First-principles data

KSrSb (F-43m, no. 216) was studied in MS2, where its E_form equals -0.8 eV atom⁻¹.
Within DFT (PBEsol), CrGeN2 (P63/mmc, no. 194) is found to have an E_form of -0.2 eV atom⁻¹.